## rupture of the Si-O bond in the BSG cluster model Si(OH)3-OB(OH)2 by HF with H3PO4 (aq), 3 additional explicit water molecules, 1 M preassociated etchant, associative pathway
ωB97M-V/SMD//B3LYP-D4 results
remark: this method missed its lab check
gas-phase electronic component of the free-energy barrier at 25 °C: -38.4 kJ/mol
implicit solvation contribution to the free energy barrier at 25 °C: 36.4 kJ/mol
zero-point energy contribution to the Gibbs free energy of activation at 25 °C: 7.1 kJ/mol
ΔH_therm contribution to ΔG‡(25 °C): -2.7 kJ/mol
entropic contribution (−TΔS‡) to the Gibbs free energy of activation at 25 °C: 61.6 kJ/mol

## aqueous OH⁻ etching of the Ge-O bond of GeH3-OH, 3 added explicit waters, c(etchant) = 1 mol/L, along the associative path
ωB97M-V/SMD//B3LYP-D4 results
remark: this method missed its lab check
gas-phase electronic component of the free-energy barrier at 25 °C: -50.1 kJ/mol
implicit solvation contribution to the free energy barrier at 25 °C: 38.5 kJ/mol
zero-point energy contribution to the Gibbs free energy of activation at 25 °C: 3.4 kJ/mol
ΔH_therm contribution to ΔG‡(25 °C): -2.2 kJ/mol
entropic contribution (−TΔS‡) to the Gibbs free energy of activation at 25 °C: 49.6 kJ/mol

## H3O⁺-assisted cleavage of the Ga–N bond by HF in water for the GaCl2(H2O)-NHGa(OH)2(H2O) cluster model of GaN, pathway with the new ligand coordinating to the metal first, 3 additional explicit waters, preformed etchant complex at 1 mol/L
ωB97M-V/SMD//B3LYP-D4 results
remark: this method missed its lab check; the metal has fewer neighbors than in many solids, so may react far more easily than its film; the metal may hold too few waters; ωB97M-V's barriers on metals are below measured ones; forms with a further bridge, which can be much lower, were left out
gas-phase electronic component of the free-energy barrier at 25 °C: 116.4 kJ/mol
implicit solvation contribution to the free energy barrier at 25 °C: -53.0 kJ/mol
zero-point energy contribution to the Gibbs free energy of activation at 25 °C: -3.9 kJ/mol
ΔH_therm contribution to ΔG‡(25 °C): -3.0 kJ/mol
entropic contribution (−TΔS‡) to the Gibbs free energy of activation at 25 °C: 7.2 kJ/mol

## Ga–P bond oxidation in Ga(OH)2(H2O)-PH2 (GaP cluster model) by aqueous H2O2, multi-step oxidation in 1 M etchant, no added explicit water molecules
ωB97M-V/SMD//B3LYP-D4 results
remark: this method missed its lab check; B3LYP-D4 and ωB97M-V disagree, so the saddle may be misplaced; probably too high, as this functional overestimates saddles with a long O-O bond; the metal has fewer neighbors than in many solids, so may react far more easily than its film; the metal may hold too few waters; ωB97M-V's barriers on metals are below measured ones
gas-phase electronic component of the free-energy barrier at 25 °C: 14.3 kJ/mol
implicit solvation contribution to the free energy barrier at 25 °C: 45.7 kJ/mol
zero-point energy contribution to the Gibbs free energy of activation at 25 °C: -3.6 kJ/mol
ΔH_therm contribution to ΔG‡(25 °C): -1.8 kJ/mol
entropic contribution (−TΔS‡) to the Gibbs free energy of activation at 25 °C: 44.5 kJ/mol

## oxidation of the Si-Si bond in the SiH(OSiH3)(SiH3)-SiH3 cluster (a model for the native oxide of silicon) by H2O2 in the presence of HF in aqueous medium, microsolvated by 3 additional waters, 1 M etchant with its components preassociated, oxidation via a stepwise route
ωB97M-V/SMD//B3LYP-D4 results
remark: this method missed its lab check
gas-phase electronic component of the free-energy barrier at 25 °C: 83.6 kJ/mol
implicit solvation contribution to the free energy barrier at 25 °C: -24.8 kJ/mol
zero-point energy contribution to the Gibbs free energy of activation at 25 °C: -5.5 kJ/mol
ΔH_therm contribution to ΔG‡(25 °C): 0.0 kJ/mol
entropic contribution (−TΔS‡) to the Gibbs free energy of activation at 25 °C: 54.0 kJ/mol

## Ge–Sn bond oxidation in GeF3-SnH3 (GeSn model cluster) by aqueous HO2⁻, reactants plus 3 explicit H2O, etchant conc. 1 M, multistep oxidative route
ωB97M-V/SMD//B3LYP-D4 results
remark: this method missed its lab check; another path, with a much lower barrier, may be taken instead; a lower path may exist; probably too high, as this functional overestimates saddles with a long O-O bond
gas-phase electronic component of the free-energy barrier at 25 °C: 83.1 kJ/mol
implicit solvation contribution to the free energy barrier at 25 °C: 0.6 kJ/mol
zero-point energy contribution to the Gibbs free energy of activation at 25 °C: -5.4 kJ/mol
ΔH_therm contribution to ΔG‡(25 °C): -0.9 kJ/mol
entropic contribution (−TΔS‡) to the Gibbs free energy of activation at 25 °C: 4.4 kJ/mol

## Ge-H bond breaking of Ge(SiH3)3-H, modeling SiGe, by HF together with H3O⁺ in aqueous medium, 3 additional explicit water molecules, 1 M preassociated etchant, direct pathway without adduct formation
ωB97M-V/SMD//B3LYP-D4 results
remark: this method missed its lab check; ωB97M-V's barriers for Ge and SiGe are far above those from measured etch rates
gas-phase electronic component of the free-energy barrier at 25 °C: 62.7 kJ/mol
implicit solvation contribution to the free energy barrier at 25 °C: 25.1 kJ/mol
zero-point energy contribution to the Gibbs free energy of activation at 25 °C: 1.4 kJ/mol
ΔH_therm contribution to ΔG‡(25 °C): 2.6 kJ/mol
entropic contribution (−TΔS‡) to the Gibbs free energy of activation at 25 °C: 49.5 kJ/mol

## aqueous oxidation of the Ge-H bond of GeH(SiH3)2-H (a SiGe cluster model) by H2O2 with HF, 1 mol dm⁻³ preassociated etchant, 3 further water molecules treated explicitly, oxidation in one elementary step
ωB97M-V/SMD//B3LYP-D4 results
remark: this method missed its lab check; B3LYP-D4 and ωB97M-V disagree, so the saddle may be misplaced; probably too high, as this functional overestimates saddles with a long O-O bond; ωB97M-V's barriers for Ge and SiGe are far above those from measured etch rates
gas-phase electronic component of the free-energy barrier at 25 °C: 114.4 kJ/mol
implicit solvation contribution to the free energy barrier at 25 °C: -2.8 kJ/mol
zero-point energy contribution to the Gibbs free energy of activation at 25 °C: -10.8 kJ/mol
ΔH_therm contribution to ΔG‡(25 °C): 2.8 kJ/mol
entropic contribution (−TΔS‡) to the Gibbs free energy of activation at 25 °C: 44.8 kJ/mol

## aqueous cleavage of the Si-B bond of SiH2(OH)-BH3⁻ (a cluster model of boron-doped silicon) by HF with H3O⁺, 3 additional explicit water molecules, 1 M preassociated etchant, direct pathway without adduct formation
ωB97M-V/SMD//B3LYP-D4 results
remark: this method missed its lab check
gas-phase electronic component of the free-energy barrier at 25 °C: -460.0 kJ/mol
implicit solvation contribution to the free energy barrier at 25 °C: 460.3 kJ/mol
zero-point energy contribution to the Gibbs free energy of activation at 25 °C: 12.4 kJ/mol
ΔH_therm contribution to ΔG‡(25 °C): -2.3 kJ/mol
entropic contribution (−TΔS‡) to the Gibbs free energy of activation at 25 °C: 54.7 kJ/mol

## Ge–Si bond oxidation in Ge(SiH3)(OH)2-SiH3 (SiGe cluster model) by aqueous H2O2, multi-step oxidation in 1 M etchant, no added explicit water molecules
ωB97M-V/SMD//B3LYP-D4 results
remark: this method missed its lab check; ωB97M-V's barriers for Ge and SiGe are far above those from measured etch rates
gas-phase electronic component of the free-energy barrier at 25 °C: 52.2 kJ/mol
implicit solvation contribution to the free energy barrier at 25 °C: 9.8 kJ/mol
zero-point energy contribution to the Gibbs free energy of activation at 25 °C: 4.5 kJ/mol
ΔH_therm contribution to ΔG‡(25 °C): -2.1 kJ/mol
entropic contribution (−TΔS‡) to the Gibbs free energy of activation at 25 °C: 45.8 kJ/mol

## wet-etch step in which aqueous F⁻ breaks the Al-O bond of the Al2O3 cluster model AlF2(H2O)-OAl(OH)2(H2O), microsolvated by 3 extra waters, 1 mol/L etchant, metal binds the entering ligand first
ωB97M-V/SMD//B3LYP-D4 results
remark: this method missed its lab check; the metal has fewer neighbors than in many solids, so may react far more easily than its film; the metal may hold too few waters; ωB97M-V's barriers on metals are below measured ones; forms with a further bridge, which can be much lower, were left out
gas-phase electronic component of the free-energy barrier at 25 °C: 89.8 kJ/mol
implicit solvation contribution to the free energy barrier at 25 °C: -35.4 kJ/mol
zero-point energy contribution to the Gibbs free energy of activation at 25 °C: -13.3 kJ/mol
ΔH_therm contribution to ΔG‡(25 °C): 1.3 kJ/mol
entropic contribution (−TΔS‡) to the Gibbs free energy of activation at 25 °C: -3.8 kJ/mol

## aqueous Sn-O scission with H2O2 as the etching species (no O-O cleavage, Sn(OH)3-OSn(OH)3 cluster for SnO2), microsolvated by 3 extra waters, 1 mol/L etchant, metal binds the entering ligand first
ωB97M-V/SMD//B3LYP-D4 results
remark: this method missed its lab check; the metal has fewer neighbors than in many solids, so may react far more easily than its film; the metal may hold too few waters; ωB97M-V's barriers on metals are below measured ones; forms with a further bridge, which can be much lower, were left out
gas-phase electronic component of the free-energy barrier at 25 °C: 39.6 kJ/mol
implicit solvation contribution to the free energy barrier at 25 °C: 5.1 kJ/mol
zero-point energy contribution to the Gibbs free energy of activation at 25 °C: -2.4 kJ/mol
ΔH_therm contribution to ΔG‡(25 °C): -0.6 kJ/mol
entropic contribution (−TΔS‡) to the Gibbs free energy of activation at 25 °C: -0.6 kJ/mol